First-principles data

Q: What does PBEsol on HSE06 geometries give for a cadmium substitutional on tin (Cd_Sn) in rutile tin(IV) oxide (P42/mnm, no. 136) (charge -1, spin 1/2, about C2h symmetry, nucleus: Cd with 6 O at 2.15 to 2.23 Å, part of the defect, 2.15 Å from the atom with the most spin) (remark: the isotropic part lacks core polarization)?
A: The A_iso(¹¹¹Cd) is 198 MHz and the anisotropic ¹¹¹Cd hyperfine coupling constant b (A∥ = a + 2b) is -64.2 MHz.